Relaxed structures from a DFT study of the reaction Ta(NMe2)5 → Ta(NMe2)4* + NMe2* (dissociative adsorption) on bare Pt(111)

They can include metastable forms and reference structures, such as a clean host or a free molecule. Learned potentials proposed many of the starting structures, and made any amorphous part.

A slab (C10H30N5Pt64Ta), relaxed in r2SCAN+rVV10 with the first 32 atoms held:
110
Lattice="11.1024 0 0 -5.5512 9.615 0 0 0 27.5" pbc="T T F"
Pt 0 1.603 6
Pt 2.776 1.603 6
Pt 5.551 1.603 6
Pt 8.327 1.603 6
Pt -1.388 4.006 6
Pt 1.388 4.006 6
Pt 4.163 4.006 6
Pt 6.939 4.006 6
Pt -2.776 6.41 6
Pt 0 6.41 6
Pt 2.776 6.41 6
Pt 5.551 6.41 6
Pt -4.163 8.814 6
Pt -1.388 8.814 6
Pt 1.388 8.814 6
Pt 4.163 8.814 6
Pt 1.388 0.801 8.266
Pt 4.163 0.801 8.266
Pt 6.939 0.801 8.266
Pt 9.715 0.801 8.266
Pt 0 3.205 8.266
Pt 2.776 3.205 8.266
Pt 5.551 3.205 8.266
Pt 8.327 3.205 8.266
Pt -1.388 5.609 8.266
Pt 1.388 5.609 8.266
Pt 4.163 5.609 8.266
Pt 6.939 5.609 8.266
Pt -2.776 8.012 8.266
Pt 0 8.012 8.266
Pt 2.776 8.012 8.266
Pt 5.551 8.012 8.266
Pt -0.002 0.013 10.492
Pt 8.337 0.024 10.492
Pt 1.377 2.414 10.492
Pt 4.164 2.41 10.485
Pt 6.956 2.445 10.536
Pt -1.401 2.462 10.544
Pt -0.06 4.793 10.539
Pt 2.766 4.812 10.489
Pt 5.587 4.803 10.547
Pt -1.419 7.176 10.531
Pt 1.378 7.202 10.483
Pt 4.176 7.214 10.488
Pt -2.778 9.614 10.49
Pt 0.011 9.612 10.471
Pt -4.136 7.188 10.552
Pt 8.291 4.808 10.759
Pt 5.552 1.59 12.718
Pt 4.162 4.018 12.741
Pt -1.372 8.834 12.731
Pt 0.008 1.629 12.773
Pt 2.769 1.616 12.77
Pt 8.365 1.581 12.781
Pt 1.38 4.008 12.777
Pt 0.051 6.416 12.751
Pt 2.794 6.418 12.772
Pt 5.533 6.438 12.773
Pt -4.163 8.835 12.761
Pt 1.413 8.817 12.765
Pt 4.177 8.823 12.784
Pt 6.993 3.995 13.133
Pt -2.728 6.437 13.065
Pt -1.354 4.016 13.179
H 5.513 1.861 14.933
H 4.55 3.928 14.874
H 0.548 5.898 14.881
N -2.618 6.639 15.135
H 7.267 1.622 15.191
H -0.257 2.058 15.157
N 6.632 3.656 15.21
H 6.37 6.677 15.244
H -0.604 7.338 15.211
H -1.83 8.61 15.168
H -3.976 8.256 15.336
H 9.748 0.683 15.369
C 6.411 2.227 15.477
H 5.366 5.359 15.52
C 5.349 4.279 15.567
C -3.875 7.205 15.646
C -1.593 7.606 15.561
Ta -2.174 4.316 15.724
H 1.676 4.839 15.702
C 10.2 1.548 15.879
C 0.785 5.466 15.857
N 9.182 2.446 16.405
N -0.303 4.666 16.378
H 6.199 2.083 16.545
H 1.059 6.281 16.545
H 5.026 3.963 16.563
H -0.275 1.166 16.696
H -3.882 7.155 16.74
H -1.591 7.671 16.654
H 8.159 0.856 17.333
H 0.952 3.247 17.296
N -2.858 4.969 17.55
C 8.608 1.827 17.582
C 0.207 4.002 17.575
H 6.458 3.861 17.734
H 7.851 2.451 18.045
H -1.157 6.128 18.025
H -0.586 3.53 18.146
H 6.293 5.572 18.143
H 0.713 4.728 18.224
C 6.968 4.704 18.184
H 9.392 1.631 18.328
C -2.127 5.864 18.435
H -2.693 6.791 18.612
H 7.12 4.467 19.247
H -1.979 5.397 19.42

A slab (C10H30N5Pt64Ta), relaxed in r2SCAN+rVV10 with the first 32 atoms held:
110
Lattice="11.1024 0 0 -5.5512 9.615 0 0 0 27.5" pbc="T T F"
Pt 0 1.603 6
Pt 2.776 1.603 6
Pt 5.551 1.603 6
Pt 8.327 1.603 6
Pt -1.388 4.006 6
Pt 1.388 4.006 6
Pt 4.163 4.006 6
Pt 6.939 4.006 6
Pt -2.776 6.41 6
Pt 0 6.41 6
Pt 2.776 6.41 6
Pt 5.551 6.41 6
Pt -4.163 8.814 6
Pt -1.388 8.814 6
Pt 1.388 8.814 6
Pt 4.163 8.814 6
Pt 1.388 0.801 8.266
Pt 4.163 0.801 8.266
Pt 6.939 0.801 8.266
Pt 9.715 0.801 8.266
Pt 0 3.205 8.266
Pt 2.776 3.205 8.266
Pt 5.551 3.205 8.266
Pt 8.327 3.205 8.266
Pt -1.388 5.609 8.266
Pt 1.388 5.609 8.266
Pt 4.163 5.609 8.266
Pt 6.939 5.609 8.266
Pt -2.776 8.012 8.266
Pt 0 8.012 8.266
Pt 2.776 8.012 8.266
Pt 5.551 8.012 8.266
Pt 2.771 0.002 10.485
Pt 5.563 0 10.475
Pt 8.329 0.019 10.491
Pt 11.092 0.01 10.487
Pt 1.379 2.417 10.492
Pt 4.165 2.41 10.492
Pt 6.951 2.446 10.539
Pt -1.405 2.462 10.539
Pt -0.054 4.796 10.546
Pt 2.767 4.812 10.494
Pt -4.14 7.188 10.544
Pt -1.409 7.181 10.534
Pt 1.374 7.198 10.497
Pt 4.165 7.207 10.491
Pt 5.586 4.8 10.554
Pt 8.307 4.818 10.708
Pt 5.547 1.595 12.745
Pt -4.174 8.831 12.744
Pt -1.375 8.841 12.718
Pt -0.004 1.625 12.757
Pt 2.765 1.617 12.771
Pt 8.351 1.575 12.768
Pt 1.374 4.012 12.775
Pt 4.15 4.01 12.76
Pt 0.046 6.401 12.79
Pt 2.778 6.411 12.799
Pt 5.513 6.428 12.772
Pt 1.399 8.807 12.775
Pt 4.162 8.813 12.78
Pt -2.749 6.405 13.021
Pt 6.955 3.982 13.083
Pt -1.378 4.004 13.178
H -0.502 1.774 14.921
H -1.79 8.617 15.018
H 5.849 1.855 15.078
H 4.686 3.731 15.132
N -2.639 6.67 15.095
H -0.608 7.303 15.121
H -3.987 8.297 15.073
H 7.622 1.789 15.191
N 6.809 3.756 15.163
H 6.352 6.735 15.348
H 0.822 3.136 15.377
H 5.374 5.328 15.387
C 6.743 2.335 15.526
H 2.026 4.408 15.474
C -1.586 7.627 15.467
C 5.514 4.278 15.621
C -3.866 7.319 15.574
H 9.406 0.721 15.671
Ta -1.771 4.551 15.742
C 10.123 1.53 15.877
C 1.153 3.973 15.983
H 1.353 6.705 15.963
N 0.125 4.996 16.145
N 9.474 2.683 16.479
H -0.208 1.132 16.551
H 6.647 2.248 16.616
H -3.791 7.507 16.648
H -1.592 7.752 16.558
H 5.41 4.117 16.702
C 0.773 6.164 16.726
H 1.477 3.598 16.966
H 0.062 6.845 17.182
H 6.699 5.581 17.284
H 1.474 5.838 17.504
N -2.361 5.17 17.592
H 8.434 1.281 17.656
C 8.964 2.235 17.768
C 7.416 5.479 18.087
H 8.281 2.955 18.207
H 9.792 2.059 18.469
H -0.486 4.733 18.468
C -1.459 5.132 18.737
H -3.686 6.409 18.674
H 7.059 4.683 18.762
H -1.33 6.137 19.163
H -1.877 4.503 19.534

A slab (C10H30N5Pt64Ta), relaxed in r2SCAN+rVV10 with the first 32 atoms held:
110
Lattice="11.1024 0 0 -5.5512 9.615 0 0 0 27.5" pbc="T T F"
Pt 0 1.603 6
Pt 2.776 1.603 6
Pt 5.551 1.603 6
Pt 8.327 1.603 6
Pt -1.388 4.006 6
Pt 1.388 4.006 6
Pt 4.163 4.006 6
Pt 6.939 4.006 6
Pt -2.776 6.41 6
Pt 0 6.41 6
Pt 2.776 6.41 6
Pt 5.551 6.41 6
Pt -4.163 8.814 6
Pt -1.388 8.814 6
Pt 1.388 8.814 6
Pt 4.163 8.814 6
Pt 1.388 0.801 8.266
Pt 4.163 0.801 8.266
Pt 6.939 0.801 8.266
Pt 9.715 0.801 8.266
Pt 0 3.205 8.266
Pt 2.776 3.205 8.266
Pt 5.551 3.205 8.266
Pt 8.327 3.205 8.266
Pt -1.388 5.609 8.266
Pt 1.388 5.609 8.266
Pt 4.163 5.609 8.266
Pt 6.939 5.609 8.266
Pt -2.776 8.012 8.266
Pt 0 8.012 8.266
Pt 2.776 8.012 8.266
Pt 5.551 8.012 8.266
Pt 2.775 0.004 10.471
Pt 11.082 0.001 10.493
Pt 1.377 2.416 10.468
Pt 4.21 2.393 10.52
Pt 9.655 2.362 10.532
Pt 0.011 4.801 10.465
Pt 2.773 4.816 10.482
Pt 5.558 4.825 10.526
Pt 8.327 4.79 10.473
Pt -1.367 7.223 10.459
Pt 6.923 7.21 10.518
Pt 1.42 7.264 10.526
Pt 5.586 0.019 10.606
Pt 6.934 2.363 10.636
Pt 4.2 7.199 10.578
Pt 8.3 0.004 10.679
Pt 0.035 1.616 12.744
Pt 2.725 1.626 12.715
Pt -1.341 4.021 12.726
Pt 4.139 4.058 12.743
Pt -2.711 6.416 12.694
Pt 0.019 6.368 12.714
Pt -1.424 8.813 12.739
Pt 1.404 4.016 12.804
Pt 6.956 4.041 12.758
Pt 2.802 6.386 12.786
Pt -4.147 8.845 12.769
Pt 4.221 8.786 12.828
Pt 5.453 1.675 13.037
Pt 5.635 6.437 13.04
Pt 8.384 1.626 13.083
Pt 1.379 8.736 13.052
H -2.908 6.454 14.928
N 6.119 6.09 14.99
H 2.956 1.719 15.109
H 0.046 6.612 15.127
Ta 6.869 0.834 15.183
N 5.052 1.803 15.183
H -1.516 3.747 15.175
H -0.955 8.057 15.209
N 1.144 8.397 15.198
H 3.718 0.142 15.274
H 10.001 0.177 15.293
H -0.313 1.745 15.265
N 8.689 1.844 15.251
H 7.833 3.79 15.321
H 4.153 3.674 15.43
H 5.899 3.749 15.388
H 4.126 5.85 15.539
C -3.797 6.719 15.525
H 2.359 6.725 15.456
H 3.223 8.25 15.479
C 3.784 1.179 15.595
C -0.036 7.611 15.584
H -3.86 7.822 15.557
C 9.937 1.193 15.684
C 8.724 3.26 15.657
C 5.063 3.155 15.751
C 2.31 7.76 15.807
C 5.046 6.273 15.933
H 4.879 7.333 16.188
H -3.64 6.354 16.553
H 3.668 1.264 16.68
H 8.825 3.354 16.743
H -0.066 7.498 16.673
H 10.018 1.183 16.776
H 5.085 3.085 16.847
H 5.301 5.759 16.874
H 2.23 7.791 16.901
N 6.876 0.847 17.245
H -0.523 9.418 17.299
H 8.635 1.869 17.827
C 5.778 0.22 17.965
C 7.788 1.35 18.251
H 5.274 0.943 18.623
H 0.591 9.021 18.61
H 8.176 0.53 18.876
H 7.274 2.048 18.929

A slab (C10H30N5Pt64Ta), relaxed in r2SCAN+rVV10 with the first 32 atoms held:
110
Lattice="11.1024 0 0 -5.5512 9.615 0 0 0 27.5" pbc="T T F"
Pt 0 1.603 6
Pt 2.776 1.603 6
Pt 5.551 1.603 6
Pt 8.327 1.603 6
Pt -1.388 4.006 6
Pt 1.388 4.006 6
Pt 4.163 4.006 6
Pt 6.939 4.006 6
Pt -2.776 6.41 6
Pt 0 6.41 6
Pt 2.776 6.41 6
Pt 5.551 6.41 6
Pt -4.163 8.814 6
Pt -1.388 8.814 6
Pt 1.388 8.814 6
Pt 4.163 8.814 6
Pt 1.388 0.801 8.266
Pt 4.163 0.801 8.266
Pt 6.939 0.801 8.266
Pt 9.715 0.801 8.266
Pt 0 3.205 8.266
Pt 2.776 3.205 8.266
Pt 5.551 3.205 8.266
Pt 8.327 3.205 8.266
Pt -1.388 5.609 8.266
Pt 1.388 5.609 8.266
Pt 4.163 5.609 8.266
Pt 6.939 5.609 8.266
Pt -2.776 8.012 8.266
Pt 0 8.012 8.266
Pt 2.776 8.012 8.266
Pt 5.551 8.012 8.266
Pt 2.775 0.004 10.48
Pt 11.087 0.009 10.491
Pt 1.383 2.434 10.463
Pt 4.209 2.392 10.516
Pt 9.659 2.392 10.525
Pt 0.003 4.836 10.478
Pt 2.771 4.836 10.484
Pt 5.56 4.815 10.528
Pt 8.304 4.797 10.491
Pt -1.39 7.218 10.476
Pt 4.183 7.207 10.544
Pt 6.916 7.203 10.535
Pt 1.394 7.275 10.518
Pt 5.569 0.015 10.58
Pt 8.311 0.017 10.592
Pt 6.927 2.352 10.712
Pt 0.038 1.643 12.727
Pt 2.725 1.641 12.717
Pt -1.359 4.077 12.714
Pt 4.122 4.053 12.713
Pt -1.406 8.804 12.749
Pt 1.381 4.057 12.785
Pt 6.945 4.056 12.826
Pt -2.748 6.437 12.757
Pt 0.014 6.463 12.78
Pt 2.73 6.468 12.783
Pt -4.164 8.848 12.758
Pt 4.167 8.815 12.778
Pt 5.554 6.429 12.964
Pt 1.378 8.861 13.029
Pt 5.472 1.635 13.068
Pt 8.398 1.657 13.082
N 5.676 6.151 14.966
N 4.95 1.578 15.128
H -0.343 0.873 15.187
H 2.947 0.899 15.21
N 8.858 1.797 15.169
H -0.658 3.168 15.163
H 3.58 3.168 15.15
H 8.838 3.918 15.211
H 3.66 5.625 15.218
H -3.425 6.733 15.19
H 0.033 7.703 15.158
H -1.405 9.219 15.201
Ta 6.941 0.942 15.344
H 5.272 3.665 15.361
H 3.873 9.37 15.431
C 3.938 0.606 15.583
C 4.537 2.901 15.616
C -1.669 3.084 15.58
C 6.695 6.931 15.634
H 4.015 7.31 15.619
H -4.584 8.023 15.575
C 9.783 0.758 15.675
C 4.415 6.284 15.657
H 1.376 6.798 15.835
C 0.664 7.607 16.042
N 1.365 8.849 16.344
H 7.32 3.891 16.485
H 3.928 0.595 16.679
H 4.399 2.86 16.701
H -1.603 3.114 16.672
H 4.556 6.011 16.716
H 6.718 6.647 16.697
H 9.895 0.874 16.76
H 0.043 7.317 16.902
N 6.818 1.938 17.156
H 2.997 7.912 17.3
C 7.049 3.357 17.391
C 2.205 8.635 17.521
H 6.133 3.834 17.767
H 2.658 9.563 17.861
H 7.827 3.526 18.15
H 5.774 0.39 18.152
C 6.073 1.425 18.295
H 1.603 8.224 18.339
H 5.165 2.018 18.483
H 6.677 1.488 19.213

A slab (C10H30N5Pt64Ta), relaxed in r2SCAN+rVV10 with the first 32 atoms held:
110
Lattice="11.1024 0 0 -5.5512 9.615 0 0 0 27.5" pbc="T T F"
Pt 0 1.603 6
Pt 2.776 1.603 6
Pt 5.551 1.603 6
Pt 8.327 1.603 6
Pt -1.388 4.006 6
Pt 1.388 4.006 6
Pt 4.163 4.006 6
Pt 6.939 4.006 6
Pt -2.776 6.41 6
Pt 0 6.41 6
Pt 2.776 6.41 6
Pt 5.551 6.41 6
Pt -4.163 8.814 6
Pt -1.388 8.814 6
Pt 1.388 8.814 6
Pt 4.163 8.814 6
Pt 1.388 0.801 8.266
Pt 4.163 0.801 8.266
Pt 6.939 0.801 8.266
Pt 9.715 0.801 8.266
Pt 0 3.205 8.266
Pt 2.776 3.205 8.266
Pt 5.551 3.205 8.266
Pt 8.327 3.205 8.266
Pt -1.388 5.609 8.266
Pt 1.388 5.609 8.266
Pt 4.163 5.609 8.266
Pt 6.939 5.609 8.266
Pt -2.776 8.012 8.266
Pt 0 8.012 8.266
Pt 2.776 8.012 8.266
Pt 5.551 8.012 8.266
Pt -0.001 0.015 10.497
Pt 2.786 0.002 10.489
Pt 1.376 2.429 10.469
Pt 4.204 2.396 10.518
Pt 9.664 2.391 10.541
Pt 0 4.831 10.491
Pt 2.764 4.826 10.477
Pt 5.562 4.825 10.523
Pt 8.324 4.801 10.49
Pt -1.378 7.228 10.479
Pt 4.2 7.201 10.547
Pt 6.929 7.209 10.531
Pt 1.395 7.267 10.513
Pt 5.568 0.025 10.591
Pt 8.321 0.006 10.569
Pt 6.93 2.364 10.652
Pt 2.711 1.639 12.714
Pt 4.126 4.066 12.709
Pt -2.717 6.432 12.739
Pt 0.025 1.642 12.766
Pt -1.357 4.048 12.765
Pt 6.953 4.039 12.778
Pt 1.381 4.052 12.796
Pt 0.017 6.449 12.784
Pt 2.757 6.448 12.757
Pt -1.392 8.804 12.791
Pt 4.188 8.803 12.771
Pt -4.149 8.854 12.77
Pt 8.383 1.619 13.007
Pt 5.605 6.442 12.995
Pt 1.405 8.849 12.975
Pt 5.456 1.638 13.059
H 3.865 3.567 15.001
N 5.913 6.131 14.978
H -3.124 6.519 15.048
H 2.845 1.441 15.138
N 8.555 1.516 15.114
H 2.469 7.495 15.15
N 4.928 1.778 15.185
H 4.021 9.281 15.225
H -0.491 1.084 15.347
H -1.509 3.34 15.265
H -1.751 9.585 15.289
Ta 6.651 0.651 15.353
H 7.846 3.494 15.429
H 5.577 3.797 15.374
H 3.882 5.842 15.372
H 1.064 6.456 15.352
C 9.638 0.673 15.645
C 3.741 1.012 15.612
C 4.711 3.168 15.584
C 7.052 6.787 15.578
H -4.126 7.891 15.574
C 8.701 2.864 15.692
C 4.755 6.322 15.814
C 1.644 7.266 15.821
H 4.517 7.383 15.989
N 0.823 8.435 16.04
H -1.05 7.513 16.309
H 4.438 3.212 16.643
H 7.14 6.455 16.625
H 9.566 0.64 16.74
H 3.645 1.082 16.703
H 8.802 2.787 16.778
H 4.947 5.873 16.803
H 2.044 6.901 16.781
C -0.307 8.081 16.887
N 6.798 1.157 17.349
H 6.417 3.248 17.275
H -0.782 8.96 17.315
H 0.034 7.444 17.712
C 6.556 2.443 17.988
H 2.03 8.906 17.971
C 7.322 0.265 18.375
H 5.671 2.401 18.641
H 7.405 2.722 18.628
H 8.222 0.694 18.84
H 6.589 0.127 19.184

A slab (C10H30N5Pt64Ta), relaxed in r2SCAN+rVV10 with the first 32 atoms held:
110
Lattice="11.1024 0 0 -5.5512 9.615 0 0 0 27.5" pbc="T T F"
Pt 0 1.602 6
Pt 2.776 1.602 6
Pt 5.551 1.602 6
Pt 8.327 1.602 6
Pt -1.388 4.006 6
Pt 1.388 4.006 6
Pt 4.163 4.006 6
Pt 6.939 4.006 6
Pt -2.776 6.41 6
Pt 0 6.41 6
Pt 2.776 6.41 6
Pt 5.551 6.41 6
Pt -4.163 8.814 6
Pt -1.388 8.814 6
Pt 1.388 8.814 6
Pt 4.163 8.814 6
Pt 1.388 0.801 8.266
Pt 4.163 0.801 8.266
Pt 6.939 0.801 8.266
Pt 9.715 0.801 8.266
Pt 0 3.205 8.266
Pt 2.776 3.205 8.266
Pt 5.551 3.205 8.266
Pt 8.327 3.205 8.266
Pt -1.388 5.609 8.266
Pt 1.388 5.609 8.266
Pt 4.163 5.609 8.266
Pt 6.939 5.609 8.266
Pt -2.776 8.012 8.266
Pt 0 8.012 8.266
Pt 2.776 8.012 8.266
Pt 5.551 8.012 8.266
Pt -0.003 0.011 10.471
Pt 2.78 0.006 10.487
Pt 5.553 0.041 10.543
Pt 8.311 0.036 10.49
Pt 1.393 2.413 10.486
Pt 4.197 2.411 10.547
Pt 9.682 2.423 10.547
Pt 2.772 4.801 10.486
Pt -1.4 7.211 10.488
Pt 1.372 7.216 10.473
Pt 4.174 7.191 10.518
Pt 6.922 7.201 10.525
Pt 6.917 2.425 10.596
Pt -0.052 4.788 10.557
Pt 5.583 4.831 10.601
Pt 8.308 4.781 10.578
Pt 0.013 1.606 12.748
Pt -4.161 8.846 12.745
Pt 4.136 8.839 12.706
Pt 2.763 1.613 12.773
Pt 1.386 4.01 12.781
Pt 4.132 4.023 12.784
Pt -2.781 6.428 12.767
Pt -0.014 6.428 12.785
Pt 2.718 6.41 12.75
Pt -1.402 8.81 12.762
Pt 1.396 8.793 12.763
Pt 8.369 1.572 12.913
Pt 5.558 1.608 12.996
Pt -1.39 4.011 12.992
Pt 5.51 6.419 12.956
Pt 6.934 4.014 13.051
N 5.357 6.723 14.913
H 10.06 0.634 14.975
H -4.872 8.663 15.016
N 5.609 1.591 15.117
N -1.576 3.899 15.08
H 3.253 7.056 15.072
Ta 7.591 2.63 15.187
H -0.913 9.328 15.218
H -0.083 2.401 15.251
H 4.37 3.301 15.293
H -2.674 5.691 15.265
H -0.913 5.898 15.339
H 0.86 9.248 15.293
H 3.52 1.759 15.419
H 3.799 5.43 15.437
H 0.486 4.046 15.535
C 4.085 6.483 15.538
H -3.827 7.335 15.479
C 6.236 7.673 15.53
C 5.538 0.205 15.614
C -1.748 5.25 15.636
C 4.444 2.287 15.687
C -0.353 3.357 15.693
H 5.867 4.769 15.831
C 9.615 0.353 15.928
H 3.769 8.917 15.859
N 8.464 1.171 16.243
H 4.13 6.739 16.605
H 5.959 7.831 16.58
H 5.472 0.213 16.708
H 10.374 0.442 16.718
H -1.781 5.193 16.729
H 4.543 2.315 16.781
H -0.516 3.231 16.772
N 7.231 3.596 16.912
C 6.235 4.643 16.85
H 6.675 5.605 17.144
H 2.103 9.24 17.412
C 7.926 0.683 17.51
H 5.384 4.439 17.516
H 7.046 1.238 17.822
H 8.769 2.963 18.2
C 7.893 3.605 18.199
H 8.685 0.749 18.301
H 8.212 4.624 18.457
H 7.214 3.276 18.999
